Simulation summary

Compound, Space group, Case, Theory, E_vac − EF [eV]
TaNbP2 (11-20), No. 187, film 4.9 angstroms in thickness, PBEsol, 4.45
Ni2Cu3Al5, P4/mmm, "(110) surface, 8.3 Å film", PBE, 4.61